Formula  System  Theory  Remark  Result
amorphous Ga-Zn oxide (Ga:Zn = 2:1)  O atom (neighbours Ga at 1.91 Å (which has 3 O), Ga at 1.98 Å (4 O), Zn at 2.09 Å (4 O), Zn at 2.28 Å (4 O); 3.56 Å from the defect) at an O vacancy holding one H (charge 0; as H on metal; the missing O was bonded to 2 Ga and 1 Zn; nearest metals Ga at 1.7 Å, Ga at 2.1 Å, Zn at 2.2 Å, Ga at 3.1 Å and Ga at 3.3 Å)  DFT (r2SCAN)  a learned potential made the glass; it may ionize in a larger cell; this form is never the stable one in HSE06  local s spin magnetization inside the PAW sphere 0.013 electrons; on-site p spin magnetisation within the PAW radius 0.068 electrons
amorphous InZnO_x (In/Zn = 1/5)  Zn atom (neighbours O at 1.97, 1.99 and 2.01 Å; H at 1.67 Å; nearest metal Zn at 3.00 Å; 1.67 Å from the defect) at interstitial H (charge 0; as H on metal; nearest metals Zn at 1.7 Å, Zn at 1.7 Å, In at 2.8 Å, Zn at 3.0 Å and In at 3.0 Å)  DFT (r2SCAN)  a learned potential made the glass; the structure isn't a minimum in HSE06; this form is never the stable one in HSE06  local s spin magnetization inside the PAW sphere -0.004 electrons; on-site p spin magnetisation within the PAW radius 0.007 electrons; d-projected spin population within the atomic PAW sphere 0.025 electrons
low-density non-crystalline InGaZnO4 (mass density 5.53 g/cm³)  Ga atom (neighbours O at 1.84, 1.87, 1.88 and 1.90 Å; nearest metal Zn at 3.21 Å; 4.65 Å from the defect) at an O vacancy (charge +1; the missing O was bonded to 1 In, 1 Ga and 1 Zn; nearest metals Ga at 1.9 Å, In at 2.1 Å, Zn at 2.7 Å, Zn at 2.8 Å and Zn at 3.4 Å)  HSE06 on r2SCAN geometries  a learned potential made the glass; it may ionize in a larger cell; this form is never the stable one in HSE06  local s spin magnetization inside the PAW sphere 0.004 electrons; on-site p spin magnetisation within the PAW radius 0.003 electrons; d-projected spin population within the atomic PAW sphere 0.001 electrons
amorphous In-Ga-Zn oxide (In:Ga:Zn = 1:3:6)  Zn atom (neighbours O at 1.96, 2.04, 2.12 and 2.19 Å; H at 1.70 Å; nearest metal Zn at 2.86 Å; 1.7 Å from the defect) at interstitial H (charge 0; as H on metal; nearest metals Zn at 1.7 Å, Zn at 1.7 Å, Zn at 2.6 Å, Zn at 3.3 Å and Ga at 3.4 Å)  LAK on r2SCAN geometries  a learned potential made the glass; the structure isn't a minimum in HSE06; this form is never the stable one in HSE06  local s spin magnetization inside the PAW sphere 0.008 electrons; on-site p spin magnetisation within the PAW radius 0.011 electrons; d-projected spin population within the atomic PAW sphere 0.023 electrons
amorphous In-Ga-Zn-O (In:Ga:Zn = 1:2:1)  O atom (neighbours Zn at 1.97 Å (which has 4 O), Zn at 2.00 Å (4 O), In at 2.14 Å (4 O), In at 2.21 Å (6 O); 3.53 Å from the defect) at an O vacancy holding one H (charge 0; as H on metal; the missing O was bonded to 2 In, 1 Ga and 1 Zn; nearest metals In at 1.7 Å, Zn at 1.9 Å, Ga at 2.5 Å, In at 2.7 Å and Zn at 3.9 Å)  LAK on r2SCAN geometries  a learned potential made the glass; this form is never the stable one in HSE06  local s spin magnetization inside the PAW sphere 0.003 electrons; on-site p spin magnetisation within the PAW radius 0.028 electrons
amorphous GaZnO_x (Ga/Zn = 1/5)  Zn atom (neighbours O at 1.94, 1.96 and 1.98 Å; H at 1.72 and 1.82 Å; nearest metal Ga at 3.05 Å; 1.72 Å from the defect) at an O vacancy holding two H (charge +1; as two H on metals; the missing O was bonded to 2 Ga and 1 Zn; nearest metals Ga at 1.7 Å, Zn at 1.8 Å, Ga at 2.9 Å, Zn at 3.5 Å and Zn at 3.5 Å)  DFT (r2SCAN)  a learned potential made the glass; this form is never the stable one in HSE06  local s spin magnetization inside the PAW sphere -0.015 electrons; on-site p spin magnetisation within the PAW radius -0.005 electrons; d-projected spin population within the atomic PAW sphere 0.094 electrons
amorphous In-Ga-Zn-O (In:Ga:Zn = 2:1:2)  O atom (neighbours Ga at 1.97 Å (which has 5 O), Ga at 2.07 Å (4 O), Zn at 2.14 Å (4 O), In at 2.14 Å (4 O); 2.35 Å from the defect) with the most spin in its sphere at an O vacancy (charge +1; the missing O was bonded to 1 In, 1 Ga and 1 Zn; nearest metals Ga at 1.7 Å, Zn at 1.9 Å, In at 2.1 Å, Zn at 3.3 Å and In at 3.4 Å)  DFT (r2SCAN)  a learned potential made the glass; this form is never the stable one in HSE06  local s spin magnetization inside the PAW sphere 0.011 electrons; on-site p spin magnetisation within the PAW radius 0.077 electrons
amorphous In-Ga-Zn-O (In:Ga:Zn = 4:2:3)  In atom (neighbours O at 2.06, 2.13, 2.20, 2.26 and 2.33 Å; nearest metal Zn at 3.05 Å; 2.18 Å from the defect) with the most spin in its sphere at an O vacancy (charge +1; the missing O was bonded to 4 In; nearest metals In at 2.2 Å, In at 2.3 Å, In at 2.4 Å, In at 2.5 Å and In at 3.2 Å)  HSE06 on r2SCAN geometries  a learned potential made the glass; it may ionize in a larger cell; this form is never the stable one in HSE06  local s spin magnetization inside the PAW sphere 0.049 electrons; on-site p spin magnetisation within the PAW radius 0.020 electrons; d-projected spin population within the atomic PAW sphere 0.005 electrons
amorphous InZnO_x (In/Zn = 1/3)  O atom (neighbours Zn at 1.84 Å (which has 3 O), Zn at 2.00 Å (4 O), Zn at 2.04 Å (4 O), Zn at 2.06 Å (4 O); 2.66 Å from the defect) at an O vacancy holding two H (charge +1; as two H on metals; the missing O was bonded to 4 Zn; nearest metals Zn at 1.7 Å, Zn at 2.0 Å, Zn at 2.5 Å, Zn at 3.2 Å and Zn at 3.5 Å)  DFT (r2SCAN)  a learned potential made the glass; the structure isn't a minimum in HSE06; this form is never the stable one in HSE06  local s spin magnetization inside the PAW sphere 0.002 electrons; on-site p spin magnetisation within the PAW radius 0.065 electrons
amorphous InGaO_x (In/Ga = 3/1)  In atom (neighbours O at 2.12, 2.12, 2.18, 2.19 and 2.23 Å; nearest metal Ga at 3.30 Å; 5.07 Å from the defect) at an O vacancy (charge +1; the missing O was bonded to 4 In; nearest metals In at 2.0 Å, In at 2.2 Å, In at 2.3 Å, In at 3.0 Å and Ga at 3.2 Å)  DFT (r2SCAN)  a learned potential made the glass; it may ionize in a larger cell; this form is never the stable one in HSE06  local s spin magnetization inside the PAW sphere 0.005 electrons; on-site p spin magnetisation within the PAW radius 0.000 electrons; d-projected spin population within the atomic PAW sphere 0.000 electrons
amorphous In-Ga-Zn oxide (In:Ga:Zn = 3:1:2)  O atom (neighbours Zn at 1.97 Å (which has 4 O), Zn at 2.02 Å (5 O), In at 2.13 Å (3 O), Ga at 2.13 Å (5 O); 3.03 Å from the defect) at an O vacancy (charge +1; the missing O was bonded to 1 In, 2 Ga and 1 Zn; nearest metals In at 1.8 Å, Ga at 2.1 Å, Zn at 2.1 Å, Ga at 2.2 Å and In at 3.8 Å)  DFT (r2SCAN)  a learned potential made the glass; it may ionize in a larger cell; this form is never the stable one in HSE06  local s spin magnetization inside the PAW sphere 0.005 electrons; on-site p spin magnetisation within the PAW radius 0.049 electrons
amorphous InZnO_x (In/Zn = 5/1)  O atom (neighbours Zn at 1.97 Å (which has 4 O), In at 2.12 Å (6 O), In at 2.20 Å (4 O), In at 2.39 Å (6 O); 3.05 Å from the defect) at an O vacancy (charge +1; the missing O was bonded to 2 In and 1 Zn; nearest metals In at 1.6 Å, Zn at 2.1 Å, In at 2.5 Å, In at 2.6 Å and Zn at 2.7 Å)  HSE06 on r2SCAN geometries  a learned potential made the glass; it may ionize in a larger cell; this form is never the stable one in HSE06  local s spin magnetization inside the PAW sphere 0.008 electrons; on-site p spin magnetisation within the PAW radius 0.070 electrons
amorphous In-Ga-Zn-O (In:Ga:Zn = 2:1:1)  In atom (neighbours O at 2.07, 2.07, 2.07 and 2.12 Å; nearest metal Ga at 3.06 Å; 2.43 Å from the defect) at an O vacancy (charge +1; the missing O was bonded to 3 In and 1 Zn; nearest metals Zn at 1.9 Å, In at 2.0 Å, In at 2.4 Å, In at 2.7 Å and Zn at 3.5 Å)  DFT (r2SCAN)  a learned potential made the glass; this form is never the stable one in HSE06  local s spin magnetization inside the PAW sphere 0.004 electrons; on-site p spin magnetisation within the PAW radius 0.007 electrons; d-projected spin population within the atomic PAW sphere 0.008 electrons
amorphous GaZnO_x (Ga/Zn = 1/2)  O atom (neighbours Ga at 1.86 Å (which has 3 O), Zn at 2.01 Å (4 O), Zn at 2.02 Å (4 O), Zn at 2.05 Å (4 O); 3.18 Å from the defect) at an O vacancy (charge +1; the missing O was bonded to 3 Ga; nearest metals Ga at 1.6 Å, Ga at 1.9 Å, Ga at 2.4 Å, Zn at 3.5 Å and Zn at 3.7 Å)  DFT (r2SCAN)  a learned potential made the glass; this form is never the stable one in HSE06  local s spin magnetization inside the PAW sphere 0.005 electrons; on-site p spin magnetisation within the PAW radius 0.082 electrons
amorphous Ga2O3  Ga atom (neighbours O at 1.83, 1.83, 1.88 and 1.90 Å; nearest metal Ga at 2.99 Å; 2.45 Å from the defect) at interstitial H (charge 0; as unbonded H; nearest metals Ga at 2.4 Å, Ga at 2.4 Å, Ga at 2.5 Å, Ga at 2.7 Å and Ga at 3.0 Å)  HSE06 on r2SCAN geometries  a learned potential made the glass; this form is never the stable one in HSE06  local s spin magnetization inside the PAW sphere -0.003 electrons; on-site p spin magnetisation within the PAW radius -0.004 electrons; d-projected spin population within the atomic PAW sphere 0.001 electrons
amorphous In-Ga-Zn-O (In:Ga:Zn = 1:1:2)  In atom (neighbours O at 2.03, 2.09, 2.13 and 2.19 Å; nearest metal In at 3.05 Å; 2.3 Å from the defect) at an O vacancy (charge +1; the missing O was bonded to 2 In and 2 Zn; nearest metals Zn at 2.0 Å, In at 2.1 Å, In at 2.3 Å, Zn at 2.4 Å and In at 3.2 Å)  DFT (r2SCAN)  a learned potential made the glass; this form is never the stable one in HSE06  local s spin magnetization inside the PAW sphere 0.015 electrons; on-site p spin magnetisation within the PAW radius 0.007 electrons; d-projected spin population within the atomic PAW sphere 0.004 electrons